Computed values

PBE run on VGe3 (Pm-3n), neutral vacant vanadium site (Va_V), 32-atom host supercell finished: average outward breathing displacement of the defect's nearest neighbours = 0.011 Å, greatest distance moved by any host atom = 0.013 Å
rVV10 run on Li3AlGa2S3Se3 (Cm), neutral Li vacancy (site 2 of 2), 36-atom cell finished: average outward breathing displacement of the defect's nearest neighbours = 0.035 Å, greatest distance moved by any host atom = 0.115 Å
r²SCAN run on WIrO6 (P4/mmm), neutral antisite tungsten on the iridium sublattice (W_Ir), 32-atom host supercell finished: average outward breathing displacement of the defect's nearest neighbours = 0.002 Å, greatest distance moved by any host atom = 0.026 Å
PBEsol run on GaZnAlO4 (R3m), neutral antisite gallium on the aluminum sublattice (Ga_Al), 28-atom host supercell finished: average outward breathing displacement of the defect's nearest neighbours = 0.052 Å, greatest distance moved by any host atom = 0.057 Å
PBE run on Zr2Co2PSb (R3m), neutral antisite zirconium on the antimony sublattice (Zr_Sb), 24-atom host supercell finished: average outward breathing displacement of the defect's nearest neighbours = -0.060 Å, greatest distance moved by any host atom = 0.067 Å
rev-vdW-DF2 run on WPtS3Te (P3m1), neutral antisite platinum on the tungsten sublattice (Pt_W), 24-atom host supercell finished: average outward breathing displacement of the defect's nearest neighbours = 0.046 Å, greatest distance moved by any host atom = 0.151 Å
PBEsol run on ordered W0.5Mo0.5Si2 (P2), neutral vacant molybdenum site (Vac_Mo) (site 1 of 3), 36-atom host supercell finished: average outward breathing displacement of the defect's nearest neighbours = -0.076 Å, greatest distance moved by any host atom = 0.117 Å
r²SCAN run on B2 LuIr, neutral vacant iridium site (Vac_Ir), 32-atom host supercell finished: average outward breathing displacement of the defect's nearest neighbours = -0.029 Å, greatest distance moved by any host atom = 0.029 Å
PBE+D3(BJ) run on WMoS3Se (P3m1), neutral S vacancy (site 3 of 6), 36-atom cell finished: average outward breathing displacement of the defect's nearest neighbours = -0.030 Å, greatest distance moved by any host atom = 0.031 Å
PBE run on SnGe2Si3N8 (Pm), neutral antisite tin on the silicon sublattice (Sn_Si) (site 3 of 3), 28-atom host supercell finished: average outward breathing displacement of the defect's nearest neighbours = 0.212 Å, greatest distance moved by any host atom = 0.272 Å
PBE+D3(BJ) run on Sb2SeTe2 (P1), neutral antisite tellurium on the antimony sublattice (Te_Sb) (site 1 of 4), 30-atom host supercell finished: average outward breathing displacement of the defect's nearest neighbours = 0.021 Å, greatest distance moved by any host atom = 0.086 Å
r²SCAN run on GaAl2AsSb2 (Cm), neutral vacant antimony site (Vac_Sb), 30-atom host supercell finished: average outward breathing displacement of the defect's nearest neighbours = -0.226 Å, greatest distance moved by any host atom = 0.665 Å
PBE run on MnZnO2 (P1), neutral vacant oxygen site (Vac_O) (site 3 of 4), 32-atom host supercell finished: average outward breathing displacement of the defect's nearest neighbours = -0.201 Å, greatest distance moved by any host atom = 0.246 Å
PBE run on Al2TaNbN4O2 (P1), neutral Al vacancy (site 1 of 2), 30-atom cell finished: average outward breathing displacement of the defect's nearest neighbours = 0.205 Å, greatest distance moved by any host atom = 0.316 Å
PBEsol run on ordered Ga0.5Al0.5N (P3m1), neutral vacant nitrogen site (Vac_N) (site 6 of 6), 48-atom host supercell finished: average outward breathing displacement of the defect's nearest neighbours = -0.027 Å, greatest distance moved by any host atom = 0.084 Å
PBE+D3(BJ) run on WMo3S4Se4 (P3m1), neutral vacant selenium site (Vac_Se) (site 3 of 4), 36-atom host supercell finished: average outward breathing displacement of the defect's nearest neighbours = -0.058 Å, greatest distance moved by any host atom = 0.066 Å